Calculated properties

interstitial C near the interface of nitrided SiO2 on the polar faces of 4H-SiC, 0.6 Å into the amorphous SiO2 from interface 2, the C face, (000-1), of 4H-SiC against nitrided SiO2, bonded to 2 C at charge +2, bonded to 1 C + 3 Si at charge -2 by DFT-r2SCAN (remark: one site in one model; includes a wider rearrangement of the stack; its rebonding leaves an atom further out short of a bond; the defect moves or rebonds away from this site; not converged with the cell's size; its depth differs with its charge; the same calculation in HSE06 missed its lab check) → effective correlation energy U_eff at charge state +1 2.68 eV, effective correlation energy U_eff at charge state 0 2.48 eV, effective correlation energy U_eff at charge state -1 0.49 eV
nitrogen substituting for oxygen near the interface of amorphous Al₂O₃ on amorphous InGaZn₄O₇, 0.3 Å from interface 1 in a-Al₂O₃, coordinated by 1 Al, 1 Ga and 2 Zn by DFT-HSE06 (remark: one site in one model; includes a wider rearrangement of the stack; not converged with the cell's size; this method missed its lab check) → effective correlation energy U_eff at charge state +3 -0.86 eV, effective correlation energy U_eff at charge state +2 0.58 eV, effective correlation energy U_eff at charge state +1 0.03 eV, effective correlation energy U_eff at charge state 0 -0.05 eV
interstitial O near the interface of amorphous Al2O3 on bixbyite In2O3(001), 5.0 Å into the amorphous Al2O3 from interface 1, bonded to 2 Al + 1 O at charge 0, bonded to 3 Al at charge -2 by TASK (remark: one site in one model; its depth differs with its charge; the same calculation in HSE06 missed its lab check) → effective correlation energy U_eff at charge state -1 -0.08 eV
near-interface Si vacancy in SiO₂/Si₀.₇₅Ge₀.₂₅(110) with the Si₀.₇₅Ge₀.₂₅ strained to match Si, distance into Si₀.₇₅Ge₀.₂₅ from interface 1: 4.7 Å, first coordination shell of 1 Ge and 3 Si by TASK (remark: one site in one model; the same calculation in HSE06 missed its lab check) → effective correlation energy U_eff at charge state -1 0.26 eV
near-interface oxygen vacancy in the Al₂O₃/In-terminated InP(001) stack, 0.1 Å into the amorphous Al2O3 from interface 1, the upper cation-terminated (001) face of InP against Al2O3, at a site bonded to 1 Al + 2 In by TASK (remark: one site in one model; includes a wider rearrangement of the stack; not converged with the cell's size; a charge may be bound only by the small cell; the same calculation in HSE06 missed its lab check) → effective correlation energy U_eff at charge state 0 1.72 eV
nitrogen substituting for oxygen in amorphous gallium zinc oxide with Ga:Zn = 1:1, average over sites by DFT-r2SCAN (remark: a learned potential made the glass; not checked against measurements, and a related check on crystals missed; a single hole may be bound too weakly) → effective Hubbard correlation energy U of the defect 0.65 eV
interstitial O in amorphous In-Ga-O with an In/Ga atomic ratio of 3/1, at a site where it rests at charge 0 as a peroxide ion, with O bonded to In at 2.16 Å, In at 2.25 Å, In at 2.45 Å, and O bonded to Ga at 2.01 Å, In at 2.10 Å by HSE06 (relaxed in HSE06) (remark: a learned potential made the glass; not checked against measurements, and a related check on crystals missed; one site in one model; a lower form of another sort isn't counted) → effective Hubbard correlation energy U of the defect -1.68 eV
arsenic on the gallium site near the interface of Al₂O₃ on cation-terminated In₀.₅Ga₀.₅As(001), interface 1 (Al₂O₃ on the upper cation-terminated (001) face of In₀.₅Ga₀.₅As), 0.6 Å into In₀.₅Ga₀.₅As, bonded to 2 As + 2 O by DFT-r2SCAN (remark: one site in one model; not converged with the cell's size; the same calculation in HSE06 missed its lab check) → effective correlation energy U_eff at charge state +1 -0.22 eV, effective correlation energy U_eff at charge state 0 1.41 eV
interstitial O near the HfO₂/GaN(0001) interface, 1.0 Å into the amorphous HfO2 from interface 1, the Ga face, (0001), of GaN against HfO2, bonded to 2 Ga + 1 N at charge +2, bonded to 1 Ga + 2 Hf at charge -2 by TASK (remark: one site in one model; the defect moves or rebonds away from this site; its depth differs with its charge; the same calculation in HSE06 missed its lab check) → effective correlation energy U_eff at charge state +1 -0.44 eV
Si vacancy near the interface of coherently strained Si₀.₅Ge₀.₅ on a Si(001) substrate, 2.0 Å deep on the Si side of interface 1, 4 Si bonds at the site by DFT-HSE06 (remark: one site in one model; a nearby site is lower; a lower state of another sort isn't counted; this method missed its lab check) → effective correlation energy U_eff at charge state +1 -0.02 eV, effective correlation energy U_eff at charge state 0 0.70 eV, effective correlation energy U_eff at charge state -1 0.07 eV
interstitial O near the interface of amorphous Al2O3 on amorphous InGa3Zn2O8, 1.9 Å into the amorphous InGa3Zn2O8 from interface 1, bonded to 2 Ga + 1 Zn at charge +1, bonded to 1 Ga + 1 In + 1 Zn at charge -2 by HISS (remark: one site in one model; the defect moves or rebonds away from this site; its depth differs with its charge; the same calculation in HSE06 missed its lab check) → effective correlation energy U_eff at charge state 0 1.00 eV
missing arsenic atom near the interface of Al₀.₂₅Ga₀.₇₅As coherently grown on GaAs(001), 6.4 Å from interface 1 on the GaAs side, site with 4 Ga neighbors by TASK (remark: one site in one model; the same calculation in HSE06 missed its lab check) → effective correlation energy U_eff at charge state +2 -0.33 eV, effective correlation energy U_eff at charge state +1 1.06 eV, effective correlation energy U_eff at charge state 0 -0.10 eV
As substituting for Ga near the interface of HfO₂ on GaAs(110), d = 7.1 Å from interface 2 into GaAs, bottom (110) face of GaAs facing HfO₂, 4-fold As coordination by HISS (remark: one site in one model; the same calculation in HSE06 missed its lab check) → effective correlation energy U_eff at charge state +1 0.40 eV, effective correlation energy U_eff at charge state 0 0.82 eV, effective correlation energy U_eff at charge state -1 -0.21 eV
interstitial H near the interface of orthorhombic Hf0.5Zr0.5O2(100) on amorphous Al2O3, 2.1 Å into the amorphous Al2O3 from interface 2, bonded to 1 O at charge +1, bonded to 1 Al at charge -1 by DFT-r2SCAN (remark: one site in one model; the same calculation in HSE06 missed its lab check) → effective correlation energy U_eff at charge state 0 -3.31 eV
interstitial O near the a-Al₂O₃/a-SiO₂ interface, in a-Al₂O₃, 0.5 Å from interface 2, nearest neighbours 1 O + 1 Si (q = +1) and 1 Al + 1 Si (q = -2) by DFT-HSE06 (remark: one site in one model; the defect moves or rebonds away from this site; this method missed its lab check) → effective correlation energy U_eff at charge state -1 0.27 eV
S on O's site near the interface of amorphous Al2O3 on monolayer MoS2, 3.6 Å into the amorphous Al2O3 from interface 1, at a site bonded to 3 Al by r2SCAN+rVV10 (remark: one site in one model; includes a wider rearrangement of the stack; not converged with the cell's size; the same calculation in HSE06 missed its lab check) → effective correlation energy U_eff at charge state +1 -0.33 eV